Calculated properties

PBEsol ΔSCF on r2SCAN+rVV10 geometries gives a C atom (in C5H13O2Si; bonded to 3 H and O; one of 2 alike) of the adsorbed product of the step O-H* + Si(nPr)(OMe)3 → O-Si(nPr)(OMe)2* + MeOH on hydroxylated monoclinic HfO2(-111), with 2.3 terminal OH and 2.3 bridging OH per nm² (coverage 0.76 per nm²) (remark: not checked against measurements; the product may have lower forms) a core-level C 1s binding-energy shift (relative to C bonded to 3 H and O in gaseous Si(nPr)(OMe)3, a mean over 3 such atoms) of -0.92 eV.
ωB97X-D3(BJ) predicts that the pre-reaction complex of the gas-phase protolysis TaI5 + CH3SH → Ta(CH3S)I4 + HI (2S+1 = 1) has a ΔS with respect to the free reactants at 298 K and 1 bar of -162.4 J/(mol K) and an overall charge on the first reactant's atoms by Hirshfeld (stockholder) partitioning of -0.22 e.
DFT (r2SCAN) predicts that Ni on Mg's site in MgZnO2 (space group Pmc21) (an ordered alloy) has a Bader charge on Ni for defect charge state q = +1 of 1.48 e and a Bader charge on Ni for defect charge state q = 0 of 1.23 e.
harmonic transition-state theory on optB88-vdW//rev-vdW-DF2 gives the reaction H2* → 2 H* on Si-terminated IrSi(011) (axes b < a < c) precovered with 8.9 Cl per nm² (1.57 nm² surface supercell) (remark: the same calculation in rev-vdW-DF2 missed its lab check on clean surfaces' barriers) a log10 of the forward rate constant in s⁻¹ at 200 °C of 12.1, a log10 of the forward rate constant in s⁻¹ at 300 °C of 12.2, a log10 of the forward rate constant in s⁻¹ at 400 °C of 12.3, a log10 of the reverse rate constant in s⁻¹ at 300 °C, per site at unit coverages of 5.0 and a log10 γ (reaction probability per gas-phase collision with the surface, no blocking by the layer, 300 °C) of -3.1.
PBEsol on r2SCAN geometries predicts that an added Ge atom in a-SiBCN (8% H) (charge state +2, EF at midgap, averaged over the lowest-energy site of each cell) (remark: not checked against measurements; the glass is a bond-switching model; the guest binds to a flaw of the glass in some cells; the glass settled further in some cells; this method may prefer other sites) has a solution energy relative to bulk Ge of 0.96 eV and a solution energy relative to a free Ge atom of -3.19 eV.
DFT (r2SCAN) gives near-interface V_N, Si3N4 on the polar faces of GaN (2.2 Å into amorphous Si3N4 from interface 2 (N face, (000-1), of GaN), site bonded to 3 Si) (remark: one site in one model; not converged with the cell's size; the same calculation in HSE06 missed its lab check) an effective U for charge state 0 of 0.57 eV.
PW6B95-D3(BJ)//ωB97X-D3(BJ) predicts that the gas-phase silylation Al(CH3)2Cl + Si2Cl6 → Al(SiCl3)(CH3)2 + SiCl4 (remark: not checked against measurements) has an enthalpic barrier at 298 K from infinitely separated reactants along the singlet reaction path of 122.0 kJ/mol.
hybrid DFT (HSE06) gives Al on Si's site with added H near the interface of nitrided SiO2 on the polar faces of 4H-SiC (depth 0.5 Å into 4H-SiC measured from interface 1, the (0001) Si face of 4H-SiC facing nitrided SiO2) (remark: one site in one model; this method missed its lab check) an isotropic C-13 hyperfine coupling of the atom with the most spin at charge state -1 of 89.2 MHz.